Simulation summary

When a phosphorus interstitial defect in HfO2 in Pca21 (μ_i = μ_i(pure element) for every species) is calculated with r²SCAN with HSE06 band edges (remark: a lower state may be missing; not checked against measurements), the midgap formation energy is 4.97 eV and the stable charge state q at midgap E_F is 3 e.
When a carbon-for-dysprosium substitution in Dy2O3 in Ia-3 (Wyckoff position 24d, 6 O neighbors, mean distance 2.28 Å, chemical potentials referenced to the elemental phases (Δμ_i = 0)) is calculated with r²SCAN with HSE06 band edges (remark: the guest's 4f shell is frozen; not checked against measurements), the midgap formation energy is 8.77 eV and the stable charge state q at midgap E_F is 1 e.
When a bismuth-for-aluminum substitution in zinc-blende AlAs in F-43m (μ_i = μ_i(pure element) for every species) is calculated with rev-vdW-DF2 with HSE06 band edges (remark: not checked against measurements), the midgap formation energy is 2.59 eV and the stable charge state q at midgap E_F is 0.00 e.
We ran HSE06 on Cd on Ge's site in α-GeTe in R3m (with the pure elements as reservoirs) (remark: not checked against measurements) and found that its midgap formation energy is -0.55 eV, its stable charge state q at midgap E_F is 0.00 e and its defect formation energy ΔH_D,q (q = 0, E_F = E_V) is -0.55 eV.
When As on Se's site in gamma-InSe in R3m (on the 3a site with 3 In neighbours at a mean 2.65 Å, with the pure elements as reservoirs) is calculated with rev-vdW-DF2 with HSE06 band edges (remark: not checked against measurements), the midgap formation energy is 1.24 eV and the stable charge state q at midgap E_F is -1 e.
We ran HSE06 on In on Sr's site in Aurivillius-phase SrBi2Ta2O9 in Cmc21 (with the pure elements as reservoirs) (remark: not checked against measurements) and found that its midgap formation energy is 4.29 eV, its stable charge state q at midgap E_F is 1 e, its defect formation energy ΔH_D,q (q = +1, E_F = E_V) is 2.40 eV and its defect formation energy ΔH_D,q (q = -1, E_F = E_V) is 8.83 eV.
When Ti on C's site in 4H-SiC in P63mc (on the 2b site with 4 Si neighbours at a mean 1.88 Å, with the pure elements as reservoirs) is calculated with HSE06 (remark: a hybrid suits this metal reservoir poorly; not checked against measurements), the midgap formation energy is 6.50 eV, the stable charge state q at midgap E_F is 1 e, the defect formation energy ΔH_D,q (q = +3, E_F = E_V) is 3.25 eV, the defect formation energy ΔH_D,q (q = +2, E_F = E_V) is 3.41 eV, the defect formation energy ΔH_D,q (q = +1, E_F = E_V) is 4.93 eV and the defect formation energy ΔH_D,q (q = 0, E_F = E_V) is 7.50 eV.
We ran r²SCAN with HSE06 band edges on a lead-for-gallium substitution in beta-Ga2O3 (Wyckoff letter i, multiplicity 4, first shell of 6 O, mean neighbour distance 2.00 Å, atoms exchanged with the pure elements) (remark: not checked against measurements) and found that its midgap formation energy is 3.17 eV and its stable charge state q at midgap E_F is 1 e.
We ran rev-vdW-DF2 with HSE06 band edges on an aluminum interstitial defect in B-Ta2O5 in C2/c (μ_i = μ_i(pure element) for every species) (remark: a lower state may be missing; not checked against measurements) and found that its midgap formation energy is -5.25 eV and its stable charge state q at midgap E_F is 3 e.
We ran HSE06 on a potassium interstitial defect in β-Si3N4 (μ_i = μ_i(pure element) for every species) (remark: a lower state may be missing; not checked against measurements) and found that its midgap formation energy is 1.75 eV, its stable charge state q at midgap E_F is 1 e and its defect formation energy ΔH_D,q (q = +1, E_F = E_V) is -1.14 eV.
When a molybdenum-for-silicon substitution in zircon-type HfSiO4 (μ_i = μ_i(pure element) for every species) is calculated with HSE06 (remark: a hybrid suits this metal reservoir poorly; not checked against measurements), the midgap formation energy is 5.64 eV, the stable charge state q at midgap E_F is 1 e, the defect formation energy ΔH_D,q (q = +2, E_F = E_V) is -0.78 eV, the defect formation energy ΔH_D,q (q = +1, E_F = E_V) is 2.04 eV, the defect formation energy ΔH_D,q (q = 0, E_F = E_V) is 5.72 eV and the defect formation energy ΔH_D,q (q = -1, E_F = E_V) is 10.87 eV.
We ran rev-vdW-DF2 with HSE06 band edges on a silicon interstitial defect in zinc-blende InP in F-43m (μ_i = μ_i(pure element) for every species) (remark: a lower state may be missing; not checked against measurements) and found that its midgap formation energy is 2.63 eV and its stable charge state q at midgap E_F is 2 e.
We ran r²SCAN with HSE06 band edges on interstitial Ru in cubic Y2O3 in Ia-3 (with the pure elements as reservoirs) (remark: a lower state may be missing; not checked against measurements) and found that its midgap formation energy is 3.27 eV and its stable charge state q at midgap E_F is 2 e.
When interstitial B in wurtzite InN in P63mc (with the pure elements as reservoirs) is calculated with r²SCAN with HSE06 band edges (remark: an unsure finite-size correction; a lower state may be missing; not checked against measurements), the midgap formation energy is -1.52 eV and the stable charge state q at midgap E_F is 3 e.
We ran rev-vdW-DF2 with HSE06 band edges on a lithium interstitial defect in cassiterite (SnO2) (μ_i = μ_i(pure element) for every species) (remark: a lower state may be missing; not checked against measurements) and found that its midgap formation energy is -2.91 eV and its stable charge state q at midgap E_F is 1 e.
We ran rev-vdW-DF2 with HSE06 band edges on a silver interstitial defect in C in Fd-3m (μ_i = μ_i(pure element) for every species) (remark: a lower state may be missing; not converged with the cell's size; not checked against measurements) and found that its midgap formation energy is 24.39 eV and its stable charge state q at midgap E_F is 0.00 e.
We ran r²SCAN with HSE06 band edges on a beryllium-for-boron substitution in cubic BAs (μ_i = μ_i(pure element) for every species) (remark: not checked against measurements) and found that its midgap formation energy is -0.07 eV and its stable charge state q at midgap E_F is -1 e.
When a chromium interstitial defect in 2H-WS2 in P63/mmc (μ_i = μ_i(pure element) for every species) is calculated with rev-vdW-DF2 with HSE06 band edges (remark: a lower state may be missing; not checked against measurements), the midgap formation energy is 2.23 eV and the stable charge state q at midgap E_F is 1 e.
We ran HSE06 on a hydrogen interstitial defect in 2H-MoSe2 in P63/mmc (μ_i = μ_i(pure element) for every species) (remark: not checked against measurements) and found that its midgap formation energy is 1.04 eV, its stable charge state q at midgap E_F is 1 e, its defect formation energy ΔH_D,q (q = +1, E_F = E_V) is 0.34 eV, its defect formation energy ΔH_D,q (q = 0, E_F = E_V) is 1.26 eV and its defect formation energy ΔH_D,q (q = -1, E_F = E_V) is 2.67 eV.
When a calcium-for-gallium substitution in zinc-blende GaAs in F-43m (μ_i = μ_i(pure element) for every species) is calculated with r²SCAN with HSE06 band edges (remark: a lower state may be missing; not checked against measurements), the midgap formation energy is 0.38 eV and the stable charge state q at midgap E_F is -1 e.
When Ir on W's site in 2H-WSe2 in P63/mmc (with the pure elements as reservoirs) is calculated with rev-vdW-DF2 with HSE06 band edges (remark: not checked against measurements), the midgap formation energy is 3.20 eV and the stable charge state q at midgap E_F is 0.00 e.
When a silicon-for-zinc substitution in inverse spinel SnZn2O4 in P4122 (4c site, 4 oxygen neighbours, average distance 1.99 Å, chemical potentials fixed at the pure-element values) is calculated with HSE06 (remark: not checked against measurements), the midgap formation energy is -4.17 eV, the stable charge state q at midgap E_F is 2 e and the defect formation energy ΔH_D,q (q = +2, E_F = E_V) is -7.50 eV.
When a nitrogen interstitial defect in tetragonal GeO2 (μ_i = μ_i(pure element) for every species) is calculated with HSE06 (remark: a lower state may be missing; not checked against measurements), the midgap formation energy is 6.45 eV, the stable charge state q at midgap E_F is 0.00 e, the defect formation energy ΔH_D,q (q = +1, E_F = E_V) is 4.73 eV, the defect formation energy ΔH_D,q (q = 0, E_F = E_V) is 6.45 eV and the defect formation energy ΔH_D,q (q = -1, E_F = E_V) is 9.48 eV.
When interstitial Ti in monoclinic ZrO2 in P21/c (with the pure elements as reservoirs) is calculated with rev-vdW-DF2 with HSE06 band edges (remark: a lower state may be missing; not checked against measurements), the midgap formation energy is -0.56 eV and the stable charge state q at midgap E_F is 3 e.